{"formula": "m-hafnium(IV) oxide", "case": "complex of scandium at the hafnium position and tungsten at the hafnium position, charge 0, spin 1/2, about C1 symmetry, nucleus: Hf with 7 O at 2.04 to 2.29 Å, 3.39 Å from the atom with the most spin", "xc": "DD-PBE0 on HSE06 geometries", "remark": "hardly checked against measurements for such a metal; the isotropic part lacks core polarization", "A_iso(¹⁷⁷Hf) [MHz]": 6.41, "¹⁷⁷Hf dipolar HFC A_dip (A∥ = A_iso + 2A_dip) [MHz]": 0.75}
{"formula": "HfZrO4 (hafnium zirconate)", "sg": "Pc", "case": "complex of yttrium at the zirconium position and the oxygen vacancy, polar orthorhombic phase, Hf and Zr in alternate (001) planes, charge 0, spin 1/2, on the O site with 1 Hf and 2 Zr at a mean 2.11 Å, about C1 symmetry, nucleus: Hf with 6 O at 2.03 to 2.20 Å, with the most spin", "xc": "HSE06 hybrid DFT", "remark": "the isotropic part lacks core polarization", "A_iso(¹⁷⁷Hf) [MHz]": 134, "¹⁷⁷Hf dipolar HFC A_dip (A∥ = A_iso + 2A_dip) [MHz]": 10.3}
{"formula": "HfSiO4", "sg": "I41/amd", "case": "Al on Si's site next to B on Si's site, charge -1, spin 1/2, about Cs symmetry, nucleus: Hf with 8 O at 2.07 to 2.31 Å, 2.31 Å from the atom with the most spin", "xc": "r2SCAN on HSE06 geometries", "remark": "the isotropic part lacks core polarization", "A_iso(¹⁷⁷Hf) [MHz]": -11.2, "¹⁷⁷Hf dipolar HFC A_dip (A∥ = A_iso + 2A_dip) [MHz]": -0.62}
{"formula": "monoclinic ZrO2", "sg": "P21/c", "case": "C on O's site next to Hf on Zr's site, charge +1, spin 1/2, on the O site with 3 Zr at a mean 2.09 Å, about C1 symmetry, nucleus: Hf with 6 O at 2.08 to 2.27 Å and 1 C at 2.22 Å, part of the defect, 2.22 Å from the atom with the most spin", "xc": "r2SCAN on HSE06 geometries", "remark": "the isotropic part lacks core polarization", "A_iso(¹⁷⁷Hf) [MHz]": -20.8, "¹⁷⁷Hf dipolar HFC A_dip (A∥ = A_iso + 2A_dip) [MHz]": 1.32}
{"formula": "low quartz (silicon(IV) oxide)", "case": "complex of hafnium at the silicon position and magnesium at the silicon position, charge -1, spin 1/2, about C1 symmetry, nucleus: Hf with 5 O at 1.92 to 2.39 Å, part of the defect, 2.01 Å from the atom with the most spin", "xc": "DD-PBE0 on HSE06 geometries", "remark": "HSE06, which gave the structure, may spread the hole too far; the isotropic part lacks core polarization", "A_iso(¹⁷⁷Hf) [MHz]": -22.4, "¹⁷⁷Hf dipolar HFC A_dip (A∥ = A_iso + 2A_dip) [MHz]": 5.82}